Zr3MnRh2 (P4/mmm) by r2SCAN (remark: With all its spins parallel, the crystal lies 19 meV per spin above this order in r2SCAN, which is far more than in the model. So its spins don't follow the model, and none of these values can be relied on) -> magnetic transition temperature from mean-field theory (MFT) 1410 K, Curie–Weiss temperature 1370 K, total magnon bandwidth W<sub>mag</sub> 469 meV